DFT results

At the harmonic transition-state theory on optB88-vdW//rev-vdW-DF2 level, the bond scission of adsorbed CH3CC that gives CH2CC* and H* on ruthenium (0001) (remark: the same calculation in rev-vdW-DF2 missed its lab check on barriers) shows a log10 of the forward rate constant in s⁻¹ (200 °C) of 5.5, a log10 of the forward rate constant in s⁻¹ (300 °C) of 6.8, a log10 of the forward rate constant in s⁻¹ (400 °C) of 7.7 and a log10 of the backward rate constant in s⁻¹ (300 °C, per site at unit coverages) of 7.7.
At the harmonic transition-state theory on optB88-vdW//rev-vdW-DF2 level, the reaction Ti(C2H5)F3* → Ti(C2H4)F3* + H* on Al-terminated Al3Ti(110) (remark: the same calculation in rev-vdW-DF2 missed its lab check on barriers; the barrier may be too low, as DFT didn't follow the whole path) shows a log10 of the forward rate constant in s⁻¹ (200 °C) of 6.0, a log10 of the forward rate constant in s⁻¹ (300 °C) of 7.2, a log10 of the forward rate constant in s⁻¹ (400 °C) of 8.1 and a log10 of the backward rate constant in s⁻¹ (300 °C, per site at unit coverages) of 10.5.
According to harmonic transition-state theory on r2SCAN+rVV10//rev-vdW-DF2, the reaction MoOCl4* + Si* → MoOCl3* + SiCl* on Mo(110) precovered with 10.7 Si per nm² (periodic surface cell of 1.12 square nanometres) (remark: the same calculation in rev-vdW-DF2 missed its lab check on clean surfaces' barriers; the surface itself rearranges; an adsorbed state may be short-lived; it may split as it lands; a ligand has nearly left the adsorbed molecule; only an estimate, as no saddle converged; may be too fast, as any rise to the separated fragments isn't counted) has a log10 of the forward rate constant in s⁻¹ (200 °C, per site at unit coverages) of 4.8, a log10 of the forward rate constant in s⁻¹ (300 °C, per site at unit coverages) of 6.1 and a log10 of the forward rate constant in s⁻¹ (400 °C, per site at unit coverages) of 7.0.
At the harmonic transition-state theory on optB88-vdW//rev-vdW-DF2 level, the reaction SiH2OCH(CH2N(CH3)2)(CH3)* → dmap* + SiH2* on Ni/Si-terminated NiSi(111) (dmap: 1-dimethylamino-2-propoxide) (remark: the same calculation in rev-vdW-DF2 missed its lab check on barriers) shows a log10 of the forward rate constant in s⁻¹ (200 °C) of 11.5, a log10 of the forward rate constant in s⁻¹ (300 °C) of 11.7, a log10 of the forward rate constant in s⁻¹ (400 °C) of 11.9 and a log10 of the backward rate constant in s⁻¹ (300 °C, per site at unit coverages) of 6.5.
According to harmonic transition-state theory on RPBE//rev-vdW-DF2, CHC* + O* → C2* + OH* on Ir(111) has a log10 of the forward rate constant in s⁻¹ (200 °C, per site at unit coverages) of -3.1, a log10 of the forward rate constant in s⁻¹ (300 °C, per site at unit coverages) of -0.2, a log10 of the forward rate constant in s⁻¹ (400 °C, per site at unit coverages) of 1.8 and a log10 of the backward rate constant in s⁻¹ (300 °C, per site at unit coverages) of 8.0.
At the harmonic transition-state theory on optB88-vdW//rev-vdW-DF2 level, the reaction HBr* + O* → OH* + Br* on Si-terminated hexagonal MoSi2(10-11) (remark: the same calculation in rev-vdW-DF2 missed its lab check on barriers) shows a log10 of the forward rate constant in s⁻¹ (200 °C, per site at unit coverages) of 10.5, a log10 of the forward rate constant in s⁻¹ (300 °C, per site at unit coverages) of 10.8 and a log10 of the forward rate constant in s⁻¹ (400 °C, per site at unit coverages) of 11.0.
According to harmonic transition-state theory on r2SCAN+rVV10//rev-vdW-DF2, splitting of CH2C(C)NC* into CH2CC* + CN* on the mixed cobalt/silicon-terminated CoSi(100) surface (remark: the same calculation in rev-vdW-DF2 missed its lab check on barriers; the slab's lower magnetic state isn't used) has a log10 of the forward rate constant in s⁻¹ (200 °C) of 2.7, a log10 of the forward rate constant in s⁻¹ (300 °C) of 4.7, a log10 of the forward rate constant in s⁻¹ (400 °C) of 6.1 and a log10 of the backward rate constant in s⁻¹ (300 °C, per site at unit coverages) of 6.4.
At the harmonic transition-state theory on r2SCAN+rVV10//rev-vdW-DF2 level, the reaction Mo((CH3)3CN)2(N(CH3)2)(NH2)* → Mo((CH3)3CN)2(HN(CH3)2)(NH)* on Mo/N-terminated β-Mo2N(001) (remark: the same calculation in rev-vdW-DF2 missed its lab check on barriers) shows a log10 of the forward rate constant in s⁻¹ (200 °C) of -6.8, a log10 of the forward rate constant in s⁻¹ (300 °C) of -3.1, a log10 of the forward rate constant in s⁻¹ (400 °C) of -0.5 and a log10 of the backward rate constant in s⁻¹ (300 °C) of 9.9.
According to harmonic transition-state theory on RPBE//rev-vdW-DF2, the reaction RhCp(CO)2* → Rh(cyclo[CCHCHCHCH])(CO)2* + H* on Rh(211) (remark: a bond is so stretched that an adsorbate may be little more than its pieces; the barrier may be too low, as DFT didn't follow the whole path; it probably has a faster way to split) has a log10 of the forward rate constant in s⁻¹ (200 °C) of 7.6, a log10 of the forward rate constant in s⁻¹ (300 °C) of 8.6 and a log10 of the forward rate constant in s⁻¹ (400 °C) of 9.3.
According to harmonic transition-state theory on optB88-vdW//rev-vdW-DF2, the surface reaction cyclo[CH2CH2CH2CH2CH2CH2](ads) → cyclo[CH2CH2CH2CH2CH2CH](ads) + H(ads) on TiN(100) with mixed N/Ti termination (remark: the same calculation in rev-vdW-DF2 missed its lab check on barriers) has a log10 of the forward rate constant in s⁻¹ (200 °C) of -3.7, a log10 of the forward rate constant in s⁻¹ (300 °C) of -1.1, a log10 of the forward rate constant in s⁻¹ (400 °C) of 0.8, a log10 of the backward rate constant in s⁻¹ (300 °C, per site at unit coverages) of 7.1 and a log10 of the reaction probability per collision from the gas (300 °C) of -11.2.
At the harmonic transition-state theory on r2SCAN+rVV10//rev-vdW-DF2 level, dissociation of adsorbed CCN into adsorbed C2 and an adsorbed N atom on Ni-terminated δ-Ni2Si(100) (axes b < a < c) (remark: the same calculation in rev-vdW-DF2 missed its lab check on barriers) shows a log10 of the forward rate constant in s⁻¹ (200 °C) of -5.2, a log10 of the forward rate constant in s⁻¹ (300 °C) of -2.1, a log10 of the forward rate constant in s⁻¹ (400 °C) of 0.1 and a log10 of the backward rate constant in s⁻¹ (300 °C, per site at unit coverages) of -2.1.
At the harmonic transition-state theory on optB88-vdW//rev-vdW-DF2 level, the SiFI3* → SiFI2* + I* step on ruthenium/silicon-terminated CsCl-type RuSi(110) (remark: the same calculation in rev-vdW-DF2 missed its lab check on barriers; the saddle is mainly another motion than the bond's breaking) shows a log10 of the forward rate constant in s⁻¹ (200 °C) of 12.0, a log10 of the forward rate constant in s⁻¹ (300 °C) of 12.1, a log10 of the forward rate constant in s⁻¹ (400 °C) of 12.2, a log10 of the backward rate constant in s⁻¹ (300 °C, per site at unit coverages) of -4.9 and a log10 of the reaction probability per collision from the gas (300 °C) of 0.0.
According to harmonic transition-state theory on optB88-vdW//rev-vdW-DF2, the elementary step AlHI2* → AlHI* + I* at the Al/Ir-terminated (110) surface of IrAl (remark: the same calculation in rev-vdW-DF2 missed its lab check on barriers; a bond is so stretched that an adsorbate may be little more than its pieces; the barrier may be too low, as DFT didn't follow the whole path) has a log10 of the forward rate constant in s⁻¹ (200 °C) of 9.4, a log10 of the forward rate constant in s⁻¹ (300 °C) of 9.9, a log10 of the forward rate constant in s⁻¹ (400 °C) of 10.3 and a log10 of the backward rate constant in s⁻¹ (300 °C, per site at unit coverages) of 6.8.
At the harmonic transition-state theory on rev-vdW-DF2 level, the surface reaction CHCCHCHCC(a) → CHCCH(a) + CHCC(a) over Si-terminated PtSi(011) (axes b < a < c) (remark: this method missed its lab check on barriers) shows a log10 of the forward rate constant in s⁻¹ (200 °C) of -9.6, a log10 of the forward rate constant in s⁻¹ (300 °C) of -5.6, a log10 of the forward rate constant in s⁻¹ (400 °C) of -2.8 and a log10 of the backward rate constant in s⁻¹ (300 °C, per site at unit coverages) of 0.6.
At the harmonic transition-state theory on rev-vdW-DF2 level, AlH3(N(CH3)3)* → AlH3* + N(CH3)3* on Al/Co-terminated CoAl(110) (remark: this method missed its lab check on barriers; it probably has a faster way to split) shows a log10 of the forward rate constant in s⁻¹ (200 °C) of 6.4, a log10 of the forward rate constant in s⁻¹ (300 °C) of 7.8, a log10 of the forward rate constant in s⁻¹ (400 °C) of 8.7, a log10 of the backward rate constant in s⁻¹ (300 °C, per site at unit coverages) of 9.3 and a log10 of the reaction probability per collision from the gas (300 °C) of 0.0.
According to harmonic transition-state theory on optB88-vdW//rev-vdW-DF2, the reaction cyclo[CH(SiH3)CHCHCHCH]* → cyclo[CH(SiH2)CHCHCHCH]* + H* on Sc/Si-terminated ScSi(010) (axes c < a < b) (remark: the same calculation in rev-vdW-DF2 missed its lab check on barriers; the program warned about an electronic state) has a log10 of the forward rate constant in s⁻¹ (200 °C) of 10.8, a log10 of the forward rate constant in s⁻¹ (300 °C) of 11.3, a log10 of the forward rate constant in s⁻¹ (400 °C) of 11.7, a log10 of the backward rate constant in s⁻¹ (300 °C, per site at unit coverages) of 9.2 and a log10 of the reaction probability per collision from the gas (300 °C) of 0.0.
According to harmonic transition-state theory on r2SCAN+rVV10//rev-vdW-DF2, the reaction Al(CH3)* → Al* + CH3* on Al/Sc-terminated Al3Sc(111) precovered with 9.5 C per nm² (periodic surface cell of 1.16 square nanometres) (remark: the same calculation in rev-vdW-DF2 missed its lab check on clean surfaces' barriers; the surface itself rearranges; the layer rearranges into a higher form than its reference, and a lower one may exist; the layer has a lower arrangement that the search missed; the barrier may be far too high, as the path may not begin at the reactant's lowest pose; may include a further rebuilding of the surface) has a log10 of the forward rate constant in s⁻¹ (200 °C) of 1.3, a log10 of the forward rate constant in s⁻¹ (300 °C) of 3.3 and a log10 of the forward rate constant in s⁻¹ (400 °C) of 4.8.
According to harmonic transition-state theory on r2SCAN+rVV10//rev-vdW-DF2, the reaction Al(acac)I* → AlI* + acac* on Al-terminated θ-CuAl2(001) (acac: acetylacetonate) (remark: the same calculation in rev-vdW-DF2 missed its lab check on barriers; the surface itself rearranges) has a log10 of the forward rate constant in s⁻¹ (200 °C) of 0.0, a log10 of the forward rate constant in s⁻¹ (300 °C) of 2.2, a log10 of the forward rate constant in s⁻¹ (400 °C) of 3.8 and a log10 of the backward rate constant in s⁻¹ (300 °C, per site at unit coverages) of 6.1.
According to harmonic transition-state theory on r2SCAN+rVV10//rev-vdW-DF2, the elementary step CH3OH* → CH3O* + H* at the Al/Rh-terminated (110) surface of RhAl (remark: the same calculation in rev-vdW-DF2 missed its lab check on barriers) has a log10 of the forward rate constant in s⁻¹ (200 °C) of 8.6, a log10 of the forward rate constant in s⁻¹ (300 °C) of 9.3, a log10 of the forward rate constant in s⁻¹ (400 °C) of 9.8, a log10 of the backward rate constant in s⁻¹ (300 °C, per site at unit coverages) of 1.8 and a log10 of the reaction probability per collision from the gas (300 °C) of -0.5.
At the harmonic transition-state theory on r2SCAN+rVV10//rev-vdW-DF2 level, the reaction Ti(C6H6)2* → Ti(cyclo[CCHCHCHCHCH])(C6H6)* + H* on Al-terminated γ-TiAl(110) (remark: the same calculation in rev-vdW-DF2 missed its lab check on barriers; the energy of spin polarization is rev-vdW-DF2's; the barrier may be too low, as DFT didn't follow the whole path; the slab's lower magnetic state isn't used) shows a log10 of the forward rate constant in s⁻¹ (200 °C) of 5.6, a log10 of the forward rate constant in s⁻¹ (300 °C) of 6.7, a log10 of the forward rate constant in s⁻¹ (400 °C) of 7.5, a log10 of the backward rate constant in s⁻¹ (300 °C, per site at unit coverages) of -4.2 and a log10 of the reaction probability per collision from the gas (300 °C) of -3.8.
According to harmonic transition-state theory on optB88-vdW//rev-vdW-DF2, the reaction SiHCl2* → SiHCl* + Cl* on Si-terminated C54-TiSi2(111) (remark: the same calculation in rev-vdW-DF2 missed its lab check on barriers) has a log10 of the forward rate constant in s⁻¹ (200 °C) of 10.6, a log10 of the forward rate constant in s⁻¹ (300 °C) of 11.0, a log10 of the forward rate constant in s⁻¹ (400 °C) of 11.2 and a log10 of the backward rate constant in s⁻¹ (300 °C, per site at unit coverages) of 10.9.
At the harmonic transition-state theory on rev-vdW-DF2 level, the reaction AlH2F* → AlH2* + F* on W(110) (remark: this method missed its lab check on barriers) shows a log10 of the forward rate constant in s⁻¹ (200 °C) of 0.1, a log10 of the forward rate constant in s⁻¹ (300 °C) of 2.3, a log10 of the forward rate constant in s⁻¹ (400 °C) of 3.8, a log10 of the backward rate constant in s⁻¹ (300 °C, per site at unit coverages) of 10.8 and a log10 of the reaction probability per collision from the gas (300 °C) of 0.0.
According to harmonic transition-state theory on RPBE//rev-vdW-DF2, *Al(N(CH3)2)2(Me-amd) → *Al(N(CH3)2)2 + *Me-amd over NiAl(110) (Al/Ni-terminated) (Me-amd: N,N'-dimethylacetamidinate) (remark: the saddle is mainly another motion than the bond's breaking) has a log10 of the forward rate constant in s⁻¹ (200 °C) of 8.7, a log10 of the forward rate constant in s⁻¹ (300 °C) of 9.6, a log10 of the forward rate constant in s⁻¹ (400 °C) of 10.3, a log10 of the backward rate constant in s⁻¹ (300 °C, per site at unit coverages) of 5.5 and a log10 of the reaction probability per collision from the gas (300 °C) of -15.1.
According to harmonic transition-state theory on RPBE//rev-vdW-DF2, H2O(ads) → OH(ads) + H(ads) on Si-terminated CoSi2(111) has a log10 of the forward rate constant in s⁻¹ (200 °C) of 8.9, a log10 of the forward rate constant in s⁻¹ (300 °C) of 9.5, a log10 of the forward rate constant in s⁻¹ (400 °C) of 9.9, a log10 of the backward rate constant in s⁻¹ (300 °C, per site at unit coverages) of 3.3 and a log10 of the reaction probability per collision from the gas (300 °C) of -5.8.